Calculated properties

Task: estimate the MACE-MPA-0 (machine-learned potential) result for CrC2 (#191) (remark: not the ground state).
Answer: volume 7 Å³/atom

Q: What does DSH give for Al3In2P4Sb (#160)?
A: The theoretical smallest direct gap is 1.338 eV.

Q: What does r2SCAN meta-GGA give for TlBiF6 (#148) (remark: doubtful: it relaxed to a cell whose proportions differ from the given one's by over 8%)?
A: The static dielectric constant is 11.

Task: estimate the HSE06+D3(BJ) result for ZnN6 (#14) (+1.5% biaxial strain parallel to (100), zero out-of-plane strain).
Answer: theoretical smallest direct gap 5.337 eV

Task: estimate the PET-OMat-S (machine-learned potential) result for Zr2TiHfN4 (P3m1).
Answer: shear modulus (Hill average) 130.9 GPa, Young's modulus (Hill average) 331.0 GPa, elastic constant C11 442.9 GPa, elastic constant C12 143.1 GPa, elastic constant C13 111.9 GPa and elastic constant C33 487.2 GPa

Q: What does r2SCAN meta-GGA give for Ti3Si3Mo2Ru4 (#139)?
A: The density is 8.295 g/cm³, the mean distance to the nearest neighbour is 2.595 Å, the lattice constant a is 4.216 Å, the lattice constant c is 18.56 Å, the mean distance from Ti to its 8 nearest neighbours is 2.616 Å and the mean distance from Si to its 8 nearest neighbours is 2.615 Å.

Q: What does vdW-DF-C09 give for ZnCdMg2SeS3 (#8)?
A: The energy of mixing from Mg2CdZnSe4 and Mg2CdZnS4 in the Cm structure is 4.291 meV/atom.

Task: estimate the SevenNet-l3i5 (machine-learned potential) result for AuAg5O4 (#12) (remark: doubtful: it relaxed to a cell whose proportions differ from the given one's by over 8%).
Answer: volume 18 Å³/atom